Within DFT (PBE), tetragonal Ba2MnCdO4 (barium manganese cadmium oxide) (P4/mmm) is found to have a near-Fermi-level density of states (DOS, window half-width ≈ 0.4 eV) of 0.117 states/eV per atom and a largest local magnetic moment (spin contribution) of 2.607 Bohr magnetons. hexagonal GaVC2 (gallium vanadium carbide) (P6_3mc) was studied in PET-OMat-S (machine-learned potential), where its shear modulus (VRH average) equals 49.76 GPa, its VRH-averaged elastic modulus E equals 134.8 GPa, its c11 equals 244.8 GPa, its c12 equals 136.0 GPa, its c13 equals 92.94 GPa and its c33 equals 258.7 GPa. monoclinic YSc3In2N6 (yttrium scandium indium nitride) (Cm) (under uniaxial strain of -0.75% in the [100] direction) was studied in MACE-MPA-0 (machine-learned potential), where its volume equals 12 A^3/atom. Cu6TeSe5 (P3m1) was studied in DFT (PBE), where its near-Fermi-level density of states (DOS, window half-width ≈ 0.4 eV) equals 0.358 states/eV per atom. rhombohedral Y3InN4 (yttrium indium nitride) (R-3m) (under uniaxial strain of -0.8% in the [0001] direction) was studied in SevenNet-l3i5 (machine-learned potential), where its volume equals 14 A^3/atom. Within WC, rhombohedral Cl3CsGe (R3m) is found to have a volume of 29 A^3/atom. zinc-blende InSb (F-43m) ([111] axis strained by +1.6%, remaining dimensions unchanged) was studied in RPBE, where its calculated electronic band gap equals 0.0 eV. Measurements on unstrained InSb (sphalerite, F-43m) find a band gap of 0.18 eV (at Γ). Within DFT (PBEsol), La6AlPb (P4/mmm) is found to have a calculated electronic band gap of 0.0 eV.